Simulation summary

crystal, system, method, remark, O 1s XPS binding energy shift (initial-state approximation) referenced to the mean of all O sites in the defect-free film [eV], initial-state chemical shift of the O 1s XPS binding energy from the same atom's defect-free value [eV]
a-InGaZnO4 (cooling rate 3 K/ps), "O atom (bonded to 1 In, 1 Ga and 1 Zn; 2.80 Å from the defect) at an O vacancy holding one H (charge -1; as H on metal; the missing O was bonded to 2 Ga and 1 Zn; nearest metals Zn at 1.4 Å, Ga at 1.4 Å, Ga at 2.0 Å, Zn at 3.4 Å and Zn at 3.7 Å)", r2SCAN, "not checked against measurements; a learned potential made the glass; it may ionize in a larger cell; metals trap two of the electrons, and in HSE06 such forms are almost never as stable as charge +1; without the cell's charged background, about 0.2 eV higher per unit of positive charge; with the core hole its sign may differ", -0.29, -0.23